Simulation summary

| Compound | Symmetry | System | Functional | Result |
|---|---|---|---|---|
| Ge4Hf2Ta3 | #14 | neutral Ge_Ta (14-fold site), calculated in a cell of 36 atoms | r2SCAN-L | average DOS within approximately ±0.4 eV of the Fermi level 0.371 states/eV per atom |
| Ru4Ir4Ni | I4/mmm | (100) surface, 8.0 Å film | DFT-PBEsol | γ_surf 3.46 J m⁻² |
| CoMoP2 (11-20) | #194 | 8.2 Å thin film | HSE12 | calculated band gap 0.00 eV |
| Ta3NbW4 | Pmmm | neutral Ta vacancy (site 2 of 2), 32-atom cell | mTASK | average DOS within approximately ±0.4 eV of the Fermi level 0.706 states/eV per atom |